AuHfN (I4/mmm) / r2SCAN / absorption of a small sphere in water (400 to 700 nm) 20 μm²/μm³ / absorption of a small sphere in water (700 to 1350 nm) 4.1 μm²/μm³